Compound  Space group  System  Method  Remark  Er off-site displacement Δr [angstrom]
4H-silicon carbide  P6$_3$mc  Er$_{Si}$, 4H polytype, quasi-cubic (k) Si site, charge +1, 2 unpaired electrons  DFT (r2SCAN)  rough, as its electronic state depends on the k-points  0.19